- bare Mo(110) against amorphous Si$_3$N$_4$ having 4.3 NH$_2$ and 4.3 NH sites per nm², initial uptake of Mo(CO)6 after the inhibitor HCOOH (100 Pa; a full layer wherever it stays), at 10 Pa precursor: transition-state theory on optB88-vdW//r2SCAN+rVV10 (no better than guessing on published processes) (remark: r2SCAN+rVV10 missed its lab check on sticking probabilities; first steps on ideal surfaces, not a film's selectivity; one patch of a glass that a learned potential made; the slab has a lower form; this approach missed its lab check on selectivity; uptake on Si3N4 may be too high) lg of the substrate-to-substrate uptake rate ratio, Mo(110) divided by Si$_3$N$_4$, T = 150 °C -8.4, lg of the substrate-to-substrate uptake rate ratio, Mo(110) divided by Si$_3$N$_4$, T = 250 °C -7.4